Calculated properties

bare Ru(0001) versus methylated amorphous SiO2 (a model of SiOCH), with 2.8 Si-CH3 and 1.4 OH per nm², initial uptake of RuO4 with no inhibitor, precursor at 10 Pa by transition-state theory on rev-vdW-DF2//r²SCAN+rVV10 (no better than guessing on published processes) (remark: this method missed its lab check on sticking probabilities; first steps on ideal surfaces, not a film's selectivity; one patch of a glass that a learned potential made; the slab may have a lower form; this approach missed its lab check on selectivity; uptake on Ru(0001) may be too high; uptake on SiOCH may be too low) → log10 of the uptake selectivity for Ru(0001) over SiOCH (ratio of rates) at 150 °C 13.8, log10 of the uptake selectivity for Ru(0001) over SiOCH (ratio of rates) at 250 °C 11.9, log10 of the uptake selectivity for Ru(0001) over SiOCH (ratio of rates) at 350 °C 10.6